DFT results

Within HSE06, a pair made of a substitutional tellurium impurity and a substitutional carbon impurity (TeSi–CSi) in silicon-I (charge +1, spin 1/2, about C3v symmetry, nucleus: Si with 4 Si at 2.36 Å, 9.24 Å from the atom with the most spin, mean of 3 alike) (remark: sensitive to the k-mesh; the isotropic part lacks core polarization) is found to have a ²⁹Si isotropic hyperfine coupling constant of -4.56 MHz and a b(²⁹Si) (A∥ = a + 2b) of -0.26 MHz.